DFT results

- barium iridate (BaIrO3) (space group P63/mmc): r2SCAN λ_dip (reflectance) 600 nm, R at the reflectance dip 10 %
- Sr6Sb2ON (space group Fm-3m): r2SCAN+rVV10 λ_dip (reflectance) 690 nm, R at the reflectance dip 9 %
- Y4RuGa12 (space group Im-3m): r2SCAN λ_dip (reflectance) 410 nm, R at the reflectance dip 51 %
- Ga3Pt4TaCa2 (space group P-4m2): r2SCAN λ_dip (reflectance) 740 nm, R at the reflectance dip 54 %